First-principles data

DFT-PBE run on Sc5Pt8Al3 (Pm-3m) finished: elastic shear modulus = 15.2 GPa, Young's modulus = 44 GPa
DFT-r2SCAN run on strontium nitride iodide (#166) finished: elastic shear modulus = 28 GPa, Young's modulus = 70 GPa
DFT-r2SCAN run on vanadium molybdenum nitride (VMoN2) (#194) finished: elastic shear modulus = 215.7 GPa, Young's modulus = 520 GPa
DFT-r2SCAN run on Ba2MgF6 (I4/mmm) finished: elastic shear modulus = 37 GPa, Young's modulus = 94 GPa
DFT-r2SCAN run on BaRh3Pb5 intermetallic (#191) finished: elastic shear modulus = 15 GPa, Young's modulus = 41 GPa
DFT-PBE run on holmium tantalum carbide (HoTa4C5) (#12) finished: elastic shear modulus = 190.9 GPa, Young's modulus = 465 GPa
DFT-r2SCAN run on sodium lead lanthanum oxide (NaPbLaO4) (#26) finished: elastic shear modulus = 38 GPa, Young's modulus = 101 GPa
DFT-r2SCAN run on YCr2Si2C (#123) finished: elastic shear modulus = 105.5 GPa, Young's modulus = 258 GPa
DFT-r2SCAN run on CaCo2SiAs (P4/mmm) finished: elastic shear modulus = 58 GPa, Young's modulus = 145 GPa
DFT-r2SCAN run on dinickel germanide (#194) finished: elastic shear modulus = 51 GPa, Young's modulus = 142 GPa
r2SCAN+rVV10 run on RbNaCu2O4 (P21/m) finished: elastic shear modulus = 19 GPa, Young's modulus = 51 GPa
r2SCAN+rVV10 run on Na3Bi (Fm-3m) finished: elastic shear modulus = 12 GPa, Young's modulus = 31 GPa
DFT-PBE run on ReMnB4 (P-6m2) finished: elastic shear modulus = 258 GPa, Young's modulus = 607 GPa
DFT-PBE run on Ti4Nb3Ga (Im-3m) finished: elastic shear modulus = 10 GPa, Young's modulus = 29 GPa
DFT-r2SCAN run on La2Ir5B2 (R-3m) finished: elastic shear modulus = 95 GPa, Young's modulus = 248 GPa
r2SCAN+rVV10 run on barium metaborate (#167) finished: elastic shear modulus = 15 GPa, Young's modulus = 40 GPa; vs lab value: BaB2O4 (β, R3): Young's modulus = 30 GPa; BaB2O4 (phase not stated): shear modulus = 11 GPa
r2SCAN+rVV10 run on barium lanthanum silver sulfide (Ba2LaAg5S6) (#12) finished: elastic shear modulus = 24 GPa, Young's modulus = 63 GPa
r2SCAN+rVV10 run on GaOF (#59) finished: elastic shear modulus = 56 GPa, Young's modulus = 136 GPa
DFT-r2SCAN run on LaOs2 intermetallic (#194) finished: elastic shear modulus = 17 GPa, Young's modulus = 48 GPa
r2SCAN+rVV10 run on sodium europium sulfide (NaEuS2) (#166) finished: elastic shear modulus = 27.8 GPa, Young's modulus = 69 GPa
r2SCAN+rVV10 run on matlockite-type barium fluoride iodide (#129) finished: elastic shear modulus = 18 GPa, Young's modulus = 47 GPa
DFT-PBE run on tantalum nickel silicide (Ta3Ni4Si4) (#71) finished: elastic shear modulus = 98 GPa, Young's modulus = 254 GPa
DFT-r2SCAN run on titanium vanadium oxide (Ti4VO5) (#12), non-spin-polarized finished: elastic shear modulus = 116 GPa, Young's modulus = 294 GPa
DFT-r2SCAN run on Li5ZnGeAs (P-6m2), no spin finished: elastic shear modulus = 38 GPa, Young's modulus = 88 GPa